Calculated properties

Formula & Symmetry & Case & Functional & Barrier for electrons from CdTe by HSE06 [eV] & Barrier for holes from CdTe by HSE06 [eV] & Limiting barrier from CdTe by HSE06 [eV] \\
\hline
ilmenite-type CdTiO3(0001) slab & - & atoms: as cut, against: CdTe & band alignment (HSE06, as a correction to r2SCAN+rVV10) & 4.05 & -0.98 & -0.98 \\
O4 V1 Zr1(101) slab & P2/c & against: CdTe & band alignment (HSE06, as a correction to r2SCAN+rVV10) & 0.96 & -0.17 & -0.17 \\
As1 Bi2 S2(20-1) slab & C2/m & against: CdTe & band alignment (HSE06, as a correction to r2SCAN+rVV10) & 0.52 & -1.48 & -1.48 \\
Cd4 S1 Se1 Te2(110) slab & I-4 & against: CdTe & band alignment (HSE06, as a correction to r2SCAN+rVV10) & -0.28 & 0.25 & -0.28 \\